Calculated properties

HSE06 on r2SCAN geometries gives a Zn atom (bonded to 5 O; to 4 O without the defect; 3.03 Å from the defect) at interstitial H (charge -1; as H on metal; nearest metals Ga at 1.8 Å, In at 1.9 Å, Ga at 2.7 Å, Zn at 3.0 Å and In at 3.1 Å) in amorphous form of InGaZnO4 (remark: such values missed their lab check; a learned potential made the glass; usually not the lowest form at this charge) a ⁶⁷Zn quadrupolar coupling constant C_Q of -31.1 MHz.

r2SCAN+rVV10 predicts that the etch step *Hf + *NH2 + HI(g) → *Hf-I + NH3(g) (HI turning NH2 into NH3) on aminated monoclinic HfO2(001), with 3.8 bridging NH2 and 3.8 bridging OH per nm² (cell area 1.06 nm²) (remark: not checked against measurements; a better way to the gas may need less; the surface is metastable, as it has a lower form) has a desorption energy (E_des) of the gas-phase product of 1.23 eV.